First-principles data

4H-SiC, vacant C lattice site, 4H polytype, C(h) site, q = +2, no phonon-carrier scattering, defect concentration 1×10²⁰ cm⁻³, directionally averaged by r²SCAN + T-matrix and Boltzmann transport (remark: this method missed its lab check on dopants that give free carriers; the defect's scattering is probably a little low; a lower structure may have been missed; this charge state may not be the stable one) -> κL reduction at 300 K 57 %, increase in inverse thermal conductivity at 300 K 3.1 m K/kW